r²SCAN+rVV10 predicts that TlYO$_{2}$Br$_{2}$ (Pmmn, No. 59) has a total magnetic moment per atom of 0.00 μB per atom. r2SCAN gives Sc$_{2}$CSe (P6$_{3}$/mmc, No. 194) a total magnetic moment per atom of 0.00 μB per atom. r²SCAN+rVV10 gives BaAg$_{4}$S$_{3}$ (R$\bar{3}$m, No. 166) a total magnetic moment per atom of 0.00 μB per atom. r2SCAN gives Ba$_{2}$CuO$_{2}$Br (R$\bar{3}$m, No. 166) a total magnetic moment per atom of 0.00 μB per atom. r²SCAN+rVV10 gives K$_{5}$Ir$_{4}$Zn$_{2}$As$_{6}$ (I4/mmm, No. 139) a total magnetic moment per atom of 0.00 μB per atom. r2SCAN gives GaRhCl6 (Fdd2) a total magnetic moment per atom of 0.00 μB per atom. r2SCAN gives TmCuSb2 (P4/nmm) (remark: 4f moments left out) a total magnetic moment per atom of 0.00 μB per atom. r2SCAN predicts that LaY$_{2}$Pt (Pnma, No. 62) has a total magnetic moment per atom of 0.20 μB per atom. LDA gives RhCuZn2 (P4/mmm) a total magnetic moment per atom of 0.00 μB per atom. r2SCAN gives C-type Lu$_{2}$Si$_{2}$O$_{7}$ a total magnetic moment per atom of 0.00 μB per atom. PBE gives La$_{2}$AlGe (I$\bar{4}$m2, No. 119) a total magnetic moment per atom of 0.07 μB per atom. r²SCAN+rVV10 gives Ta$_{2}$VO$_{6}$(AsO$_{4}$) (P2$_{1}$/c, No. 14) a total magnetic moment per atom of 0.00 μB per atom. r2SCAN gives Ni$_{2}$Sn (P6$_{3}$/mmc, No. 194) a total magnetic moment per atom of 0.00 μB per atom. r2SCAN predicts that Th$_{2}$Ru$_{2}$Al (Immm, No. 71) has a total magnetic moment per atom of 0.00 μB per atom. r²SCAN+rVV10 predicts that RhBO3 (R-3c) has a total magnetic moment per atom of 0.00 μB per atom. r²SCAN+rVV10 predicts that BaGaSiH (P3m1, No. 156) has a total magnetic moment per atom of 0.00 μB per atom.